Computed values

Si2N2O (space group Cmc2_1), H-B pair (H_i–B_Si), charge 0, atom: N with 1 B at 1.49 Å and 2 Si at 1.74 to 1.75 Å, 1.5 Å from the defect by PBEsol ΔSCF on r2SCAN geometries (remark: such values missed their lab check) => N 1s BE shift vs. pristine crystal 0.12 eV
nitrided SiO2 on the (11-20) face of 4H-SiC, N atom (bonded to 3 Si at 1.69 to 1.85 Å; 1.7 Å from the defect's centre; 0.8 Å into the 4H-SiC from the interface) at a Si dangling bond (backed by two C and one N) (charge +1; 0.9 Å into the 4H-SiC from the interface) in a stack by PBEsol ΔSCF on HSE06 geometries (remark: atoms' shifts narrowly missed their lab check; one small model of the interface) => binding energy of the nitrogen 1s core level from the top of the 4H-SiC valence band, calibrated using one experimental line 397.74 eV
diamond cubic Si (space group Fd-3m), interstitial Ta, charge +1, spin 1, about C3v symmetry, nucleus: Si with 4 Si at 2.33 to 2.36 Å, 4.82 Å from the atom with the most spin, mean of 3 alike by PBEsol on HSE06 geometries (remark: the ground state is unsure; sensitive to the k-mesh; the isotropic part lacks core polarization) => Fermi-contact hyperfine coupling a for silicon-29 -9.15 MHz, A_dip(²⁹Si) (A∥ = A_iso + 2A_dip) -1.32 MHz
W (110), bare, tetrakis(dimethylamido)hafnium adsorbed on a full inhibitor layer of hexamethyldisilazane (bound by SiMe3(NHSiMe3) → Si2C6H18N* + ½ H2; 2.0 per nm²), 1.48 nm² cell, gas at 10 Pa by transition-state theory on rev-vdW-DF2//r2SCAN+rVV10 (remark: not checked against measurements; with estimated vibrations) => lg θeq for molecular adsorption at 250 °C, with no reactions considered -10.8
reaction C2H5* → CH3CH* + H* on Si-terminated ZrSi2(021) (axes c < a < b) by harmonic transition-state theory on optB88-vdW//rev-vdW-DF2 (remark: the same calculation in rev-vdW-DF2 missed its lab check on barriers) => log10 of the forward rate constant in s⁻¹ at 200 °C 2.9, log10 of the forward rate constant in s⁻¹ at 300 °C 4.7, log10 of the forward rate constant in s⁻¹ at 400 °C 5.9, log10 of the reverse rate constant in s⁻¹ at 300 °C, per site at unit coverages 6.6
pseudomorphic Al on Au(110), 3 monolayers by r2SCAN+rVV10 => surface work function 4.19 eV, d_min(first layer–Au_sub) 2.62 angstrom, net atomic charge from Bader analysis, per first-layer atom 1.33 e, top-layer spin magnetic moment per atom (Hirshfeld, absolute value) 0.00 Bohr magnetons
2H-AlN, nitrogen–aluminum divacancy (V_N–V_Al), charge -1, spin 1/2, about Cs symmetry, nucleus: N with 4 Al at 1.85 to 1.91 Å, 1.85 Å from the atom with the most spin, mean of 2 alike, the lower in isotropic coupling's size of 2 such by HSE06 => ¹⁴N A-tensor eigenvalue of smallest magnitude 3.90 MHz, ¹⁴N principal hyperfine coupling constant (middle by magnitude) 3.96 MHz, principal ¹⁴N hyperfine coupling constant of largest magnitude 7.98 MHz, core-polarization correction to the ¹⁴N Fermi-contact hyperfine coupling -1.16 MHz
bare In0.5Ga0.5As(110) surface, surface Ga atom (bonded to 3 As; 0.8 Å below the surface's top heavy atom; one of 3 alike) by HSE06 ΔSCF on r2SCAN+rVV10 geometries (remark: its lab check passed, but had no case like this; the alloy is an ordered stand-in; its calibration, in a metal, may not carry over) => binding energy Eb of the gallium 2p3/2 level with respect to the vacuum level on a scale anchored to one measured peak 1122.06 eV
Ta6Zn7 (space group R-3m) by rev-vdW-DF2 => nearest-neighbour Ta-Ta distance 2.494 angstrom, d_min(Ta-Zn) 2.809 angstrom, nearest-neighbour Zn-Zn distance 2.475 angstrom
acetic acid adsorbed on bare TiN(100), coverage 0.86 per nm², intact by rev-vdW-DF2 (remark: the same calculation in r2SCAN+rVV10 missed its lab check) => ΔE_ads (negative means binding) -1.05 eV
the reaction SiH4* → SiH3* + H* on Sc/Si-terminated ScSi(010) (axes c < a < b) by RPBE//rev-vdW-DF2 (remark: not checked against measurements) => reaction energy at infinite separation of the adsorbed species -0.31 eV
gas-phase dissociation GaH2(OtBu)⁻ → GaH(OtBu)⁻ + H by ωB97M-V//ωB97X-D3(BJ) (remark: not checked against measurements) => ΔE_diss(0 K) 2.00 eV
amorphous SiO2 with 4.1 × 10¹⁴ F atoms/cm², etch step (*O)2SiF2 + CF3(g) → (*O)SiF2(CF3) + *O• (CF3• breaking the Si-O back bond, from the Si side), at a site with one Si that starts bonded to F at 1.56, F at 1.58, O at 1.60 and O at 1.61 Å, whose 1.61 Å bond breaks, 1.45 nm² cell by r2SCAN+rVV10 (remark: one patch of a glass that a learned potential made; one site of one small amorphous model; the surface is metastable, as it has a lower form; so low a frequency is only rough) => lower bound for the imaginary wavenumber at the transition state 122 cm-1
adsorbed CH3CH(CH2)CH3 on Al/Co-terminated CoAl(110) by RPBE//rev-vdW-DF2 (remark: the same calculation in rev-vdW-DF2 missed its lab check) => formation energy referenced to gas-phase CH4 and H2 3.37 eV
the third transition state in the aqueous cleavage of the Si-Si bond of Si(SiH3)(CH3)(OH)-SiH3 (a cluster model of silicon with carbon) by HF2⁻, 3 further explicit waters, etchant at 1 mol/L, associative path; at this point: 3 H transfers by ωB97M-V/SMD//B3LYP-D4 => intrinsic atomic orbital (IAO) charge on the Si center 1.44 e, partial charge on the leaving silicon from intrinsic atomic orbital analysis -0.06 e
anatase TiO2 (space group I41/amd), interstitial Pt by HSE06 (remark: a lower state may be missing; spin-orbit coupling matters here, and is left out; less sure for a partly filled d or f shell; the host's gap is unsure; this method missed its lab check) => (2+/4+) level relative to the valence band maximum 1.98 eV, (2+/4+) level's depth below the conduction band minimum 1.71 eV